According to r²SCAN with HSE06 band edges, an oxygen vacancy defect in orthorhombic Hf$_{2}$MgO$_{5}$ (Cmcm) (at (0, 0.05, 0.11), Wyckoff 8f) (remark: further charges may be stable) has a (1-/0) level's depth below the conduction band minimum of 0.69 eV. According to r²SCAN+rVV10 with HSE06 band edges, antisite oxygen on the nitrogen sublattice in monoclinic C$_{12}$H$_{16}$CaK$_{2}$N$_{12}$O$_{16}$ (C2/m) (at (x, y, z) = (0, 0.15, 0), Wyckoff 4g) has a (2-/1-) level's depth below the conduction band minimum of 0.14 eV. According to DD-RSH-CAM, F vacancy in BaZrF6 (Cmme) (site 16o at 0.19 0.13 0.75) has a (1-/0) level's depth below the conduction band minimum of 1.49 eV. According to r²SCAN with HSE06 band edges, a zirconium substitutional on lanthanum in monoclinic lanthanum oxyorthosilicate (C2/c) (at (0.15, 0.12, 0.83), Wyckoff 8f) has a (1-/0) level's depth below the conduction band minimum of 0.55 eV. At the DFT-HSE06 level, a zirconium substitutional on yttrium in xenotime yttrium phosphate (I4$_{1}$/amd) shows a (1-/0) level's depth below the conduction band minimum of 0.61 eV. According to r²SCAN with HSE06 band edges, a titanium interstitial in monoclinic Sn$_{9}$TiO$_{20}$ (C2/m) (remark: further charges may be stable) has a (3+/4+) level's depth below the conduction band minimum of 0.81 eV. According to r²SCAN with HSE06 band edges, O vacancy in HoTaO4 (C2/c) (site 8f at 0.24 0.47 0.21) (remark: 4f levels left out) has a (2-/1-) level's depth below the conduction band minimum of 0.17 eV. According to DD-RSH-CAM, a tungsten substitutional on antimony in trigonal Mg$_{4}$Sb$_{2}$O$_{9}$ (P$\bar{3}$c1) (remark: further charges may be stable) has a (0/1+) level's depth below the conduction band minimum of 1.51 eV. According to r²SCAN with HSE06 band edges, a chlorine substitutional on oxygen in laurionite-type lead hydroxyiodide has a (1-/1+) level's depth below the conduction band minimum of 1.57 eV. At the DFT-HSE06 level, germanium at a substitutional site in black phosphorus (Cmce) shows a (1-/0) level's depth below the conduction band minimum of 0.51 eV. At the DFT-HSE06 level, fluorine at a substitutional site in trigonal tellurium (P3$_{1}$21) shows a (0/1+) level's depth below the conduction band minimum of 0.36 eV and a (1-/0) level's depth below the conduction band minimum of 0.33 eV. According to r²SCAN with HSE06 band edges, a tungsten substitutional on titanium in tetragonal perovskite barium titanate (remark: further charges may be stable; By its imaginary polar vibration the perfect crystal would distort at 0 K, and these numbers are for the undistorted form) has a (1+/2+) level's depth below the conduction band minimum of 0.20 eV. At the r²SCAN with HSE06 band edges level, a niobium substitutional on hafnium in cubic hafnium tungstate (remark: further charges may be stable) shows a (0/1+) level's depth below the conduction band minimum of 1.56 eV, a (1-/0) level's depth below the conduction band minimum of 0.82 eV and a (2-/1-) level's depth below the conduction band minimum of 0.18 eV. According to r²SCAN with HSE06 band edges, a niobium substitutional on titanium in monoclinic Sr$_{2}$TiO$_{9}$P$_{2}$ (Cc) (remark: further charges may be stable) has a (0/1+) level's depth below the conduction band minimum of 0.71 eV. According to DFT-HSE06, a praseodymium substitutional on sodium in orthorhombic Na$_{2}$RbBO$_{3}$ (Pmmn) (remark: further charges may be stable; 4f levels left out) has a (0/1+) level's depth below the conduction band minimum of 0.24 eV. According to r²SCAN with HSE06 band edges, O vacancy in MgCd2ZnO4 (Imma) (site 8i at 0.23 0.25 0.49) (remark: further charges may be stable) has a (1+/2+) level's depth below the conduction band minimum of 0.12 eV and a (0/1+) level's depth below the conduction band minimum of 0.03 eV. According to r²SCAN with HSE06 band edges, antisite hafnium on the strontium sublattice in tetragonal strontium hafnate (remark: The perfect crystal gains by a distortion that a defect or a carrier set off in another calculation, so it is probably unstable at 0 K, and these numbers are for the undistorted form) has a (2-/1-) level's depth below the conduction band minimum of 0.24 eV. At the r²SCAN with HSE06 band edges level, antisite niobium on the zirconium sublattice in monoclinic Nb$_{2}$ZrZnO$_{8}$ (P2) shows a (0/1+) level's depth below the conduction band minimum of 0.91 eV and a (1-/0) level's depth below the conduction band minimum of 0.62 eV. At the DD-RSH-CAM level, an oxygen vacancy defect in trigonal barium antimonate (P$\bar{3}$1m) (remark: further charges may be stable) shows a (1-/0) level's depth below the conduction band minimum of 0.76 eV and a (2-/1-) level's depth below the conduction band minimum of 0.55 eV. At the r²SCAN with HSE06 band edges level, Nb on Sr's site in Sr2NbN3 (C2/c) (site 8f at 0.23 0.12 0.42) shows a (1-/0) level's depth below the conduction band minimum of 0.26 eV. At the r²SCAN with HSE06 band edges level, a chromium substitutional on yttrium in hexagonal yttrium oxysulfide (P$\bar{3}$m1) shows a (2-/1-) level's depth below the conduction band minimum of 0.18 eV. At the DFT-HSE06 level, a tungsten substitutional on tantalum in orthorhombic calcium bismuth tantalate (Cmc2$_{1}$) shows a (1-/0) level's depth below the conduction band minimum of 0.40 eV. According to r²SCAN+rVV10 with HSE06 band edges, a niobium substitutional on hafnium in α-hafnium molybdate (crystallographic site 4f, x/a = 1/3, y/b = 2/3, z/c = 0.03) has a (0/1+) level's depth below the conduction band minimum of 1.00 eV and a (1-/0) level's depth below the conduction band minimum of 0.37 eV. At the r²SCAN+rVV10 with HSE06 band edges level, antisite oxygen on the bismuth sublattice in tetragonal Bi$_{2}$Ba$_{4}$O (I4mm) (position 2a, x/a = 0, y/b = 0, z/c = 0.53) shows a (0/1+) level's depth below the conduction band minimum of 0.05 eV.